Calculated properties

[transition-state theory on HSE06-D3(BJ)//r2SCAN+rVV10] SiOCH model surface of methylated a-SiO₂ (2.8 Si-CH₃/nm², 1.4 OH/nm²), reaction O-H* + Ru(cymene)(chd) → O-Ru(cymene)(chd·H)* (Ru(cymene)(chd) = (1,3-cyclohexadiene)(p-cymene)ruthenium), surface cell area 1.45 nm², p = 10 Pa (remark: r2SCAN+rVV10 missed its lab check on sticking probabilities; a lower path may exist; one patch of a glass that a learned potential made; the product can fall back, so it assumes a further step that takes 1 s; the slab may have a lower form): log10(net TOF / s⁻¹) at 150 °C, without competing reactions = -10.2, log10(net TOF / s⁻¹) at 250 °C, without competing reactions = -11.4, log10(net TOF / s⁻¹) at 350 °C, without competing reactions = -12.2, log10(net TOF / s⁻¹) at 450 °C, without competing reactions = -12.7
[r²SCAN] CuPtAsS₂ in Cmc2₁, relaxed using the r2SCAN functional, a the shortest axis and b the longest (remark: its Fermi surface is small, so slight doping could change this greatly; it has a gap, or nearly one, in some functional, so may be no metal): specific Sharvin conductance, (001) plane = 0.0182 ×10¹⁵ S/m², specific Sharvin conductance, (100) plane = 0.0212 ×10¹⁵ S/m², specific Sharvin conductance, (010) plane = 0.0156 ×10¹⁵ S/m², specific Sharvin conductance, (110) plane = 0.0210 ×10¹⁵ S/m², specific Sharvin conductance, (101) plane = 0.0205 ×10¹⁵ S/m², specific Sharvin conductance, (011) plane = 0.0179 ×10¹⁵ S/m²
[ωB97M-V//ωB97X-D3(BJ)] gas-phase dissociation Co(EtCp)H⁺ (rearranged) → CoH⁺ + EtCp (remark: not checked against measurements): dissociation energy at 0 K = 4.00 eV
[rev-vdW-DF2//r2SCAN+rVV10] (110) face of rutile TiO₂ without adsorbates, reaction Ti* + CH3COOH(g) → Ti(CH3COO)* + H* (on O) at a top Ti atom (originally bonded to 5 O), 1.15 nm² slab cell (remark: not checked against measurements; sensitive to the slab's thickness): ΔE of ligand uptake = -1.96 eV
[optB88-vdW//rev-vdW-DF2] an adlayer of atomic Zn on Ir(111), 1.03 nm² cell (remark: not checked against measurements): average adsorption energy per adsorbate at a coverage of 1.0 nm⁻² (negative if bound) = -1.68 eV, average adsorption energy per adsorbate at a coverage of 15.5 nm⁻² (negative if bound) = -1.83 eV, average adsorption energy per adsorbate at a coverage of 18.4 nm⁻² (negative if bound) = -1.54 eV
[ωB97M-V/SMD//B3LYP-D4] Si-O bond-breaking step in wet etching of low-k SiCOH (modeled by the Si(CH₃)(OH)₂-OSiH₃ cluster) by aqueous OH⁻, 3 extra explicit H2O, [etchant] = 1 M, associative pathway (remark: this method missed its lab check): gas-phase electronic energy component of the Gibbs free energy of activation at 25 °C = 28.6 kJ/mol, implicit-solvent correction to the activation free energy at 25 °C = 23.4 kJ/mol, ZPE contribution to ΔG‡ at 25 °C = 2.4 kJ/mol, thermal enthalpy contribution to the Gibbs free energy of activation at 25 °C = -5.6 kJ/mol, −TΔ‡S (25 °C) = 13.7 kJ/mol
[r2SCAN+rVV10] hydroxylated m-HfO₂(001) (7.6 bridging OH nm⁻²), etch step HBr(g) → Br (on 1 Hf) + H (on 1 O) (HBr splitting its H-Br bond, starting over Hf and O), 1.06 nm² slab cell (remark: not checked against measurements; no saddle was found): transition-state energy relative to the initial state of the path = 0.00 eV
[HSE06 on r2SCAN geometries] BN in F4̄3m, Se on N's site at the intrinsic stacking fault on (111), charge state +1 (remark: not checked against measurements): dopant segregation energy at the site closest to the fault plane, taken from the side of the polar fault with the lower dopant energy, negative values meaning segregation is favored = -0.150 eV, minimum segregation energy over sites near the planar fault, for the side of the polar fault on which the defect has the lower energy, negative if bound to the fault = -0.176 eV
[HSE06] N₂_i molecule in a-In-Ga-Zn-O at an In:Ga:Zn atomic ratio of 1:2:1, vs. gas-phase N₂, Fermi level set to the CB edge, site by a void, relaxed structure for q = 0: N₂ molecule, zero metal coordination on each N (remark: a learned potential made the glass; not checked against measurements; without dispersion; one site in one model; includes a lasting rearrangement of the glass): formation energy in charge state 0 = 1.41 eV
[PBEsol] Ruddlesden-Popper Sr5Ti4O13, (001) film clamped to the lattice of SrVO3, space group Ccce, the ideal Ruddlesden-Popper cell's axes a ≤ b (remark: not checked against measurements): a = 3.811 angstrom, b = 3.811 angstrom, unit-cell edge length c = 36.386 angstrom, V/f.u. = 264.17 Å3, mean bridging-anion bond angle between neighbouring octahedra = 170.7 deg
[PBEsol] Pca2₁ HfO₂ with 3.12% Ba on cation sites, compensated by vacancies on 1.56% of O sites, 0% biaxially strained (111) film, disorder represented by a single Hf₃₁BaO₆₃ SQS, concerted polarization flip, polar and spacer layers exchanging roles (remark: not checked against measurements; another path to the same state is lower): polarisation switching barrier = 83.8 meV per formula unit
[HSE06 on r2SCAN geometries] InGaZnO₄ (amorphous), O atom (bonded to 3 In and 1 Zn; 3.74 Å from the defect) at interstitial H (charge -1; as H on metal; nearest metals In at 1.8 Å, Zn at 2.0 Å, Ga at 2.9 Å, Ga at 3.0 Å and Ga at 3.2 Å) (remark: such values missed their lab check; a learned potential made the glass; usually not the lowest form at this charge; includes a lasting rearrangement of the glass): ¹⁷O QCC (C_Q) = -2.60 MHz
[PBEsol on HSE06 geometries] cubic Y₂O₃ in Ia3̄, vacancy on the oxygen sublattice (V_O), charge -1, spin 1/2, about C1 symmetry, nucleus: Y with 5 O at 2.28 to 2.30 Å, 4.0 Å from the atom with the most spin (remark: hardly checked against measurements for such a metal; the orbital term is left out, and may be large; the isotropic part lacks core polarization): isotropic part of the ⁸⁹Y hyperfine tensor = -41.8 MHz, anisotropic ⁸⁹Y hyperfine parameter b (A∥ = a + 2b) = -2.47 MHz
[optB88-vdW//rev-vdW-DF2] N(CH₃)₃ adsorbed on the Al/Co-terminated CoAl(110) surface (remark: the same calculation in rev-vdW-DF2 missed its lab check): adsorbate binding energy (negative = attractive) = -1.02 eV, formation energy w.r.t. CH₄(g) + NH₃(g) + H₂(g) = 1.60 eV
[B2GP-PLYP-D3(BJ)//ωB97X-D3(BJ)] gas-phase ion-pair formation e⁻ + SnMe2(OH) → SnMe(OH)⁺ + CH3⁻ + e⁻ (remark: not checked against measurements): thermodynamic threshold energy at 0 K = 9.42 eV
[RPBE on r2SCAN+rVV10 geometries] a shorted capacitor of wurtzite GaN (0001) between Mo-ended MoN(0001) electrodes, 8 cation planes thick, NiAs-type MoN strained to fit the film, single domain (remark: not checked against measurements; an interface reacted; carriers spilled into the film in r2SCAN+rVV10, so barriers and fields reflect a pinned band edge, not the interface): normal component of the electric field within the film (negative if directed against the polarisation) = 3.0 MV/cm
[a collision-limit estimate on r2SCAN-D4//PBE0-D3(BJ)] gas-phase reaction WO(NEt2)4 → WO(NEt2)3 + NEt2 (remark: not checked against measurements): log₁₀ of the upper-bound high-pressure-limit rate coefficient in s⁻¹ at 200 °C = -2.6, log₁₀ of the upper-bound high-pressure-limit rate coefficient in s⁻¹ at 300 °C = 1.8, log₁₀ of the upper-bound high-pressure-limit rate coefficient in s⁻¹ at 400 °C = 4.9
[rev-vdW-DF2//r2SCAN+rVV10] CoCl₂(101̄4), reaction Co* + 2 Cl* + 2 HBr(g) → Co vacancy + CoBr2(g) + 2 HCl(g) at a top Co atom (originally bonded to 5 Cl), 1.49 nm² slab cell (remark: r2SCAN+rVV10 missed its lab check on which materials etch): energy of the overall reaction per atom removed = 1.85 eV
[ωB97X-D3(BJ)] gaseous SiF2I, name: difluoroiodosilyl radical: Si–F distance (center to ligand) = 1.593 angstrom, silicon–iodine distance = 2.418 angstrom, bond angle ∠(F–Si–F) = 106 deg, F–Si–I valence angle = 109 deg
[optB88-vdW//PBE0-D3(BJ)] gas-phase reaction Al(N(CH3)2)2(dmap) → Al(N(CH3)2)(dmap) + N(CH3)2, dmap: 1-dimethylamino-2-propoxide (remark: not checked against measurements): enthalpy of reaction at 298 K = 371.4 kJ/mol
[ωB97X-D3(BJ)] abstraction RhCl(PF₃)₂(g) + H(g) → Rh(PF₃)₂(g) + HCl(g): q_Hirshfeld(Rh) in product 1 = 0.07 e, d(H–Cl) of the new bond in the second product = 1.28 angstrom, Mayer bond order of the second product's new hydrogen–chlorine bond = 0.99
[PBEsol] TaN in P6̄m2, isostructural with WC, tensile axis [0001], superposed isotropic pressure held at 8 GPa, remaining stresses relaxed, stress and strain with respect to the hydrostatically compressed crystal (remark: past the first instability in r2SCAN): true stress at 17.5% tensile strain = 100.6 GPa, true stress at 20% tensile strain = 108.8 GPa, true stress at 22.5% tensile strain = 115.6 GPa, true stress at 25% tensile strain = 121.1 GPa, true stress at 27.5% tensile strain = 125.4 GPa, true stress at 30% tensile strain = 127.8 GPa
[HSE06-D3(BJ)//r2SCAN+rVV10] (101̄0) face of AlN with no preadsorbed species, etch step F2(g) → F (on 1 Al) + F (on 1 N) (F2 breaking its F-F bond), A_cell = 0.93 nm² (remark: not checked against measurements): ΔE_rxn from isolated reactants to product = -6.10 eV
[r2SCAN+rVV10//rev-vdW-DF2] Zr5Al3 in I4/mcm (remark: a lower electronic state may exist): ΔfH at T = 298 K within the harmonic approximation = -0.437 eV per atom
[scalar-relativistic LDA] isolated neutral Fe–Lu diatomic system, lowest state found, E(AB) − E(A) − E(B) (remark: not checked against measurements): E_int at R = 0.3 Å = 10110.8 eV, E_int at R = 0.35 Å = 6701.0 eV, E_int at R = 0.4 Å = 4520.0 eV, E_int at R = 0.45 Å = 3123.9 eV, E_int at R = 0.5 Å = 2218.5 eV, E_int at R = 0.6 Å = 1184.6 eV
[LAK on r2SCAN geometries] non-crystalline In–Ga–Zn oxide with [In]:[Ga]:[Zn] = 1:1:4, Zn atom (bonded to 3 O and 1 H; to 4 O without the defect; 1.72 Å from the defect) at an O vacancy holding one H (charge -1; as H on metal; the missing O was bonded to 2 Ga and 1 Zn; nearest metals Ga at 1.8 Å, Zn at 1.9 Å, Ga at 2.7 Å, Ga at 3.1 Å and Ga at 3.4 Å) (remark: such values missed their lab check; a learned potential made the glass; it may ionize in a larger cell; metals trap two of the electrons, and in HSE06 such forms are almost never as stable as charge +1): C_Q (e²qQ/h) of ⁶⁷Zn = 20.5 MHz
[harmonic transition-state theory on r2SCAN+rVV10//rev-vdW-DF2] the reaction MoO2(NH3)Br2* → MoO2(NH2)Br2* + H* on Mo/N-terminated β-Mo2N(001) (remark: the same calculation in rev-vdW-DF2 missed its lab check on barriers; a much lower path may exist): log10 k_fwd (s⁻¹) at 200 °C = -8.1, log10 k_fwd (s⁻¹) at 300 °C = -4.5, log10 k_fwd (s⁻¹) at 400 °C = -1.9, base-10 logarithm of the per-site reverse rate constant in s⁻¹ at 300 °C and unit coverages = -3.2
[r2SCAN+rVV10//rev-vdW-DF2] adsorbed SiCl₃CH₃ on the Si-terminated (011) facet of PtSi (axes chosen so that b < a < c) (remark: the same calculation in rev-vdW-DF2 missed its lab check on binding energies): Gibbs adsorption energy within the harmonic approximation at 200 °C and 10 Pa = 0.76 eV, Gibbs adsorption energy within the harmonic approximation at 300 °C and 10 Pa = 1.00 eV, Gibbs adsorption energy within the harmonic approximation at 400 °C and 10 Pa = 1.23 eV
[DD-PBE0] O at an interstitial site in amorphous In-Zn oxide (In:Zn = 1:1 at. ratio), site of a peroxide dumbbell at defect charge 0, one O lying 1.96 Å from Zn and 2.13 Å from In, its partner 1.92 Å from Zn and 2.35 Å from In, Fermi level at EC, half of one O₂ molecule as reference (remark: a learned potential made the glass; not checked against measurements, and a related check on crystals missed; one site in one model): formation energy in charge state 0 = 0.87 eV, formation energy in charge state -2 = -1.12 eV
[transition-state theory on r2SCAN+rVV10] bare tungsten(110), reaction [C4H9O3P]H* + HfCp2Me2 → [C4H9O3P]Hf(C5H5)2Me* + CH4 (HfCp2Me2 = bis(cyclopentadienyl)dimethylhafnium) at a full inhibitor layer of butylphosphonic acid (bound by BuPO3H2 → PC4H10O3* + ½ H2; 5.4 per nm²), less one molecule per cell,, surface cell area 1.48 nm², p = 10 Pa (remark: not checked against measurements; the reference layer relaxed to a lower form; with estimated vibrations): base-10 logarithm of the reverse rate coefficient in s⁻¹ at 250 °C = 8.2, log10 of the reaction probability at 250 °C = -19.8
[PBE0-D3(BJ)//ωB97X-D3(BJ)] the gas-phase ion-pair formation e⁻ + WOCl4(PMe3) → WOCl4⁻ + PMe3⁺ + e⁻ (remark: not checked against measurements): thermodynamic threshold energy at 0 K = 5.15 eV
[transition-state theory on optB88-vdW//r2SCAN+rVV10] bare copper(111), (cyclopentadienyl)tris(dimethylamido)hafnium adsorbed on a full inhibitor layer of acetylacetone (enol) (bound by Hacac → C5H7O2* + ½ H2; 2.7 per nm²), less one molecule per cell,, surface cell area 1.48 nm², p = 10 Pa (remark: not checked against measurements; with estimated vibrations): log10 of the equilibrium fractional coverage by the intact molecule at 250 °C, ignoring reactions = -3.5